Calculated properties

compound, space group, case, functional, remark, result
Ta4Al2CN, P-3m1, -, HISS, -, calculated band gap 0.00 eV
CrRu3 (100) surface, Imm2, 4.0 Å thick film, PET-OMat-S (machine-learned potential), -, surface energy 2.87 J/m²
TiMnO4, P2/c, "(001) surface, 4.9 Å film", r2SCAN, not the ground state, surface energy 1.31 J/m²
La2MnIr3P4, P-4m2, "neutral Mn-on-P antisite (site 1 of 3), 30-atom cell", PBEsol+DMFT, -, largest lasting moment of a d shell in the paramagnet 2.930 μB; largest instantaneous moment of a d shell 3.229 μB
SnGe2, I-4m2, "(100) surface, 8.4 Å film, hydrogen-capped", PBEsol, -, electron affinity 3.97 eV
Ca2IrO4, Cmmm, -, vdW-DF-cx, -, formation energy -2.38 eV per atom
IrPt4Ni5 (101) surface, P4/mmm, 10.6 Å thick film, r2SCAN, -, mean distance to the nearest neighbour 2.520 Å; distance between the film's outermost nuclei 9.918 Å; shortest distance between two atoms 2.377 Å
Na3H2I, Immm, -, PBEsol, -, hole mass (harmonic mean over directions) 1.259 m_e; shear modulus (Hill average) 10.87 GPa; Young's modulus (Hill average) 27.53 GPa; Poisson's ratio (Hill average) 0.266; longitudinal speed of sound in a polycrystal 3.526 km/s
NbFeGe (010) surface, Pnma, 7.6 Å thick film, HSE06, doubtful: it includes the strain energy of another functional's geometry, surface energy 0.62 J/m²
SrNiGe2 (100) surface, Cmmm, 4.1 Å thick film, HSEsol, -, calculated band gap 0.00 eV
Mg3Pb4S3Se4, R3m, -, optPBE-vdW, -, calculated widest gap near the Fermi level 0.465 eV; calculated gap between filled and empty levels 0.465 eV
CoMgIn3, Pm-3m, -, r2SCAN, doubtful: the cell and its end members may not have kept one structure, energy of mixing from CoIn4 and CoMg4 in the Pm-3m structure -28.74 meV/atom
HfNb3WC5, R3m, "neutral hafnium-on-niobium antisite defect (Hf_Nb) (site 1 of 3), supercell of 40 atoms", optB88-vdW, -, density of states within about 0.4 eV of the Fermi level 0.326 states/eV per atom
MnCoGa2, I4/mmm, "aluminum dopant on a gallium site (Al_Ga), 1-in-16 replacement", PBEsol+DMFT, -, largest lasting moment of a d shell in the paramagnet 2.618 μB; largest instantaneous moment of a d shell 2.966 μB
AgInTiS3, -, "(010) slab, ~8 Å thick, indexed on the ordered crystal's axes", LDA, -, calculated band gap 0.00 eV
Ca2Pt4AuSn3, C222, -, PBEsol, -, density of states within about 0.4 eV of the Fermi level 0.414 states/eV per atom
rhombohedral chromium(III) chloride, R-3, "atomically thin sheet, 1 monolayer", vdW-DF-cx, -, hole mass (harmonic mean over directions) 2.946 m_e; largest spin moment on one atom 2.955 μB
Cs2GeCl5Br, I4mm, "(100) surface, 14.7 Å film", PBEsol, -, ionization potential 6.74 eV
Ti3Ir2Ge3, P-62m, "neutral titanium-on-iridium antisite defect (Ti_Ir), 24-atom supercell, referenced to the pure elements", PBEsol, -, formation energy 1.74 eV
Sc4Co3Zn, P4/mmm, "Al substituting for Zn, 1 in 4", r2SCAN, -, lattice constant a 3.183 Å; lattice constant c 12.94 Å; mean distance from the doped site to its 14 nearest neighbours 3.041 Å; change in volume per atom 0.466 %
Ag3Zn2F8 (010) surface, C2/m, 9.6 Å thick film, WC, -, work function 6.60 eV
SnTeS4, -, atomically thin sheet, rMS-RPBEl, -, electron affinity 4.86 eV
Sn2AsTe, R3m, "aluminum dopant on an arsenic site (Al_As), 1-in-7 replacement", r2SCAN, -, substitution energy 0.82 eV
Ag2SnSiTe4, Fmm2, "neutral Ag vacancy, 32-atom cell, from the pure elements", LDA, doubtful: it includes the strain energy of another functional's geometry, formation energy 0.17 eV
Y3Au2Zn, -, "(110) slab, ca. 13 Å thick", LDA, -, density of states within about 0.2 eV of the Fermi level 0.812 states/eV per atom
Y2SnC (11-20) surface, R-3m, 3.6 Å thick film, r2SCAN+D3(BJ), -, surface energy 1.22 J/m²
SnSeTe (100) surface, C2/m, 5.8 Å thick film, HSE06, -, ionization potential 5.61 eV
PtCu4, -, "(001) film, about 7 Å thick, with Co for the outermost Cu", HSEsol, -, net magnetic moment 0.92 μB per atom
Rh2PtSn, P4/mmm, "neutral vacant platinum site (Va_Pt), supercell of 32 atoms", r2SCAN, -, density of states within about 0.4 eV of the Fermi level 0.817 states/eV per atom
TaIrSi, Pnma, "vanadium dopant on a tantalum site, 1-in-8 replacement", HSE06, -, substitution energy 0.66 eV
LaPtInGa2, P4/nmm, "neutral Pt-on-La antisite, 30-atom cell, from the pure elements", PBEsol, -, formation energy 3.98 eV
MgYPt2Si2 (11-20) surface, P-3m1, 4.2 Å thick film, HSE06, -, work function 4.09 eV